Simulation summary

With r2SCAN+D3(BJ)+SOC, we obtain for a neutral C monovacancy (V(C)) (site 2 of 2) in tin monocarbide (P6_3mc) (32-atom supercell at +0.8% equibiaxial strain parallel to (0001), C-rich growth conditions) (remark: doubtful) a formation enthalpy of 0.69 eV.